Calculated properties

Calculations on an interstitial carbon atom in fcc Cu (in the lowest-energy configuration along its migration path) with RPBE (remark: the same calculation in PBEsol missed its lab check) yield an isotropic principal value of the elastic dipole (positive if it expands the crystal) of 7.4 eV.
Calculations on HN(CH3)2 adsorbed on Si-terminated CoSi2(111) with optB88-vdW//rev-vdW-DF2 (remark: the same calculation in rev-vdW-DF2 missed its lab check on binding energies) yield a harmonic free energy of adsorption at 10 Pa (200 °C) of 0.06 eV, a harmonic free energy of adsorption at 10 Pa (300 °C) of 0.32 eV and a harmonic free energy of adsorption at 10 Pa (400 °C) of 0.57 eV.
Calculations on the gas-phase reaction BHCl2 → BHCl + Cl with PBE0-D3(BJ) yield a B-Cl distance to the leaving ligand in the reactant of 1.734 Å, a total Wiberg-Mayer bond order to the leaving ligand of 1.27, a relaxed force constant of the bond that breaks of 369 N/m, a Bader charge on the leaving ligand in the reactant of -0.70 e and an electronic dissociation energy to unrelaxed fragments of 517 kJ/mol.
With hybrid DFT (HSE06), we obtain for a zinc atom occupying an indium lattice site adjacent to an indium-site vacancy in bixbyite In2O3 (charge -1, spin 1/2, on the In site with 6 O at a mean 2.18 Å and the In site with 6 O at a mean 2.19 Å, about C1 symmetry, nucleus: O with 1 O at 1.31 Å and 1 In at 2.47 Å, with the most spin) an isotropic ¹⁷O hyperfine coupling a of -50.6 MHz, an axial ¹⁷O hyperfine coupling b (A∥ = a + 2b) of -94.9 MHz, a quadrupole coupling eQVzz/h of ¹⁷O of 15.5 MHz, a field-gradient asymmetry η of 0.84, a net spin on the atom (in its Voronoi cell) of 0.549 electrons and a net s spin on the atom (in its PAW sphere) of 0.010 electrons.